- Zr3CN [#160], Hf incorporated on the Zr sublattice (next to 3 N), on 1 of 21 sublattice sites: DFT-LDA (remark: doubtful: it includes the strain energy of another functional's geometry) energy of substitution -0.02 eV
- Ti3Ag [#129], Li incorporated on the Ag sublattice, on 1 of 8 sublattice sites: r2SCAN+SOC (remark: doubtful: it includes the strain energy of another functional's geometry) energy of substitution 0.05 eV
- BaGe3 [I4/mmm], Ca substituting for Ba (12-fold site), 1 in 8: vdW-DF2 (remark: doubtful: it includes the strain energy of another functional's geometry) energy of substitution -0.29 eV
- W3CoB3 [Cmcm], Mo substituting for W (15-fold site), 1 in 18: DFT (PBEsol) energy of substitution -0.19 eV
- chalcopyrite ZnGeP2 [#122], Mo incorporated on the Zn sublattice, on 1 of 8 sublattice sites: r2SCAN meta-GGA energy of substitution 1.81 eV
- ZnTe [#181], Au incorporated on the Zn sublattice, on 1 of 12 sublattice sites: WC (remark: doubtful: it includes the strain energy of another functional's geometry) energy of substitution 0.92 eV
- SrCuF4 [#140], Cl incorporated on the F sublattice, on 1 of 16 sublattice sites: r2SCAN meta-GGA energy of substitution 2.35 eV
- GaAlNP [Pmc21], O substituting for N, 1 in 8: r2SCAN+D4 energy of substitution -1.71 eV
- wurtz-stannite Ag2CdSnS4, Zn incorporated on the Ag sublattice, on 1 of 8 sublattice sites: r2SCAN+SOC (remark: doubtful: it includes the strain energy of another functional's geometry) energy of substitution -0.28 eV
- wurtzite MgSe, Hf incorporated on the Mg sublattice, on 1 of 24 sublattice sites: SevenNet-l3i5 (machine-learned potential) energy of substitution 0.78 eV
- BaScO3 [#221], Bi incorporated on the Sc sublattice, on 1 of 8 sublattice sites: HSE06 hybrid DFT energy of substitution 2.61 eV
- Hg10SSeTe8 [#1], Bi incorporated on the Te sublattice (site 7 of 8), on 1 of 16 sublattice sites: HSE06 hybrid DFT (remark: doubtful: it includes the strain energy of another functional's geometry) energy of substitution 1.36 eV
- L12 NbRu3, Ir incorporated on the Nb sublattice, on 1 of 8 sublattice sites: r2SCAN meta-GGA (remark: doubtful) energy of substitution 0.98 eV
- NaLiBa2H6 [#123], Ca incorporated on the Na sublattice, on 1 of 4 sublattice sites: r2SCAN+D3(BJ) (remark: doubtful: it includes the strain energy of another functional's geometry) energy of substitution 0.43 eV
- Ta2WMoSe8 [#187], Sb incorporated on the Se sublattice (site 2 of 4), on 1 of 32 sublattice sites: optB88-vdW (remark: doubtful: it includes the strain energy of another functional's geometry) energy of substitution 2.13 eV
- Ga5Al3As8 [P-4m2], Te substituting for As (next to 1 Al and 3 Ga), 1 in 32: DFT (PBEsol) (remark: doubtful) energy of substitution 0.73 eV
- PtIn2 [Fm-3m], Ru substituting for Pt, 1 in 8: r2SCAN meta-GGA (remark: doubtful) energy of substitution 1.87 eV
- WZ InP, Ru incorporated on the In sublattice, on 1 of 24 sublattice sites: BEEF-vdW (remark: doubtful: it includes the strain energy of another functional's geometry) energy of substitution 1.59 eV
- Cu3Au-type PtCu3, Ti incorporated on the Pt sublattice, on 1 of 8 sublattice sites: DFT (PBEsol) energy of substitution 0.35 eV
- Nb2AlC MAX phase [#194], Fe incorporated on the Nb sublattice, on 1 of 16 sublattice sites: r2SCAN meta-GGA energy of substitution 2.08 eV
- LaAgOSe [#129], Cd incorporated on the Ag sublattice, on 1 of 8 sublattice sites: DFT (PBEsol) energy of substitution 0.77 eV
- Sr3GeO [#74], As incorporated on the Ge sublattice, on 1 of 8 sublattice sites: r2SCAN meta-GGA energy of substitution -0.77 eV
- AgSn5 [Fmmm], In substituting for Ag, 1 in 4: HSE06 hybrid DFT energy of substitution 0.14 eV
- Pd2AgSn [#123], Au incorporated on the Pd sublattice, on 1 of 16 sublattice sites: SCAN+rVV10 (remark: doubtful: it includes the strain energy of another functional's geometry) energy of substitution 0.59 eV